compound & case & method & remark & result \\
\hline
hydrogen-covered (000-1) face of 4H-SiC with bilayer-high surface steps & reaction SiHCl(g) + H* → SiH2Cl* (insertion in a surface bond) at a surface Si atom at a step's edge, 2.62 nm² cell & rev-vdW-DF2//r2SCAN+rVV10 & not checked against measurements & activation barrier (from the adsorbed state) 0.48 eV; transition-state energy (relative to the separated reactants) -0.35 eV; reverse barrier 1.57 eV \\
bare RuAl(110) surface & C atom (bonded to 3 H and C; 3.3 Å above the adsorbate-free surface's top heavy atom; one of 3 alike) of intact adsorbed Si(OEt)4, coverage 1.00 per nm² & RPBE ΔSCF on r2SCAN+rVV10 geometries & its lab check passed, but had no case like this; at best metastable, as a reacted form is lower & core-level C 1s binding energy (from the Fermi level, calibrated to one measured line) 284.80 eV \\
non-crystalline SiO2 carrying 4.1 OH per nm² of surface & surface O atom (bonded to Si, and to Si of the adsorbate; 0.4 Å below the adsorbate-free surface's top heavy atom) beside the adsorbed product of the step O-H* + SiHCl3 → O-SiHCl2* + HCl, coverage 0.69 per nm² & r2SCAN+rVV10 & one small patch, and a learned potential made the glass; the surface is metastable, as it has a lower form; the product may have lower forms & bond length O-Si 1.62 Å; bond length O-Si (to the adsorbate) 1.60 Å \\
Y adatom on free-standing 1L 1H-MoS2 with a V_Mo + 3V_S defect complex of adjacent sites, cut from the upper face & - & RPBE on r2SCAN+rVV10 geometries & not checked against measurements; assumes that the spin changes freely; leaving the opening costs more & barrier to pass through the sheet from where it lands (from above) 0.66 eV; barrier to pass through the sheet from where it lands (from below) 0.54 eV \\
bare (110) face of tungsten & (cyclopentadienyl)tris(dimethylamido)hafnium adsorbed on a full inhibitor layer of trimethoxy(propyl)silane (bound by Si(nPr)(OMe)3 → SiC5H13O2* + CH2O* + ½ H2; 2.0 per nm²), 1.48 nm² cell, gas at 10 Pa & transition-state theory on r2SCAN+rVV10 & not checked against measurements; with estimated vibrations & log10 of the equilibrium fractional coverage by the intact molecule, ignoring reactions (250 °C) -7.3 \\
isolated system of one neutral phosphorus atom and one neutral selenium atom & lowest electronic state found, relative to the separate atoms & scalar-relativistic PBE0 & not checked against measurements & interaction energy (0.2 Å apart) 9611.2 eV; interaction energy (0.25 Å apart) 5968.8 eV; interaction energy (0.3 Å apart) 3865.9 eV; interaction energy (0.35 Å apart) 2624.0 eV; interaction energy (0.4 Å apart) 1862.0 eV; interaction energy (0.45 Å apart) 1372.2 eV \\
reaction 3 Mo(CO)6(g) + SiH3CH3(g) → Mo3Si(s) + 18 CO(g) + H2(g) + CH4(g) & - & ωB97M(2) with measured sublimation enthalpies and rev-vdW-DF2's formation energy of the solid & the same calculation in ωB97M-V missed its lab check & reaction enthalpy at 298 K 7.51 eV \\
bare (0001) face of ruthenium & bis(ethylcyclopentadienyl)ruthenium adsorbed on a full inhibitor layer of methoxytrimethylsilane (bound by SiMe3(OMe) → SiC4H11O* + ½ H2; 2.5 per nm²), less one molecule per cell,, 1.57 nm² cell, gas at 10 Pa & transition-state theory on r2SCAN+rVV10 & not checked against measurements; with estimated vibrations & log10 of the equilibrium fractional coverage by the intact molecule, ignoring reactions (250 °C) -4.5 \\
gas-phase reaction Si2H6 → SiH(SiH3) + H2 & - & PBE0-D3(BJ) & - & reaction enthalpy at 298 K 245.7 kJ/mol; reaction entropy at 298 K and 1 bar 141 J/(mol K) \\
surface reaction CCH2CHCCCH2CHC_ads → CCHCH2CCCHCHC_ads + H_ads on single-crystal Ir(111) & - & optB88-vdW//rev-vdW-DF2 & not checked against measurements & reaction energy (each species adsorbed separately) -0.25 eV \\
isolated system of one neutral beryllium atom and one neutral iron atom & lowest electronic state found, relative to the separate atoms & scalar-relativistic LDA & not checked against measurements & interaction energy (0.8 Å apart) 41.34 eV; interaction energy (0.9 Å apart) 23.62 eV; interaction energy (1 Å apart) 13.61 eV; interaction energy (1.1 Å apart) 8.031 eV; interaction energy (1.2 Å apart) 4.287 eV; interaction energy (1.3 Å apart) 1.810 eV \\
regular Si-N bond near the interface of nitrided SiO2 on 4H-SiC(11-20) & 0.8 Å into the 4H-SiC from interface 1, total charge 0, reaction: among the atoms of Si-N + HF, a step that breaks F-H and forms Si-F and N-H & HSE06 & one path at one site in one model; a more direct path may be much lower; not checked against measurements & energy of the transition state relative to the neutral site alone and HF in the gas 1.75 eV \\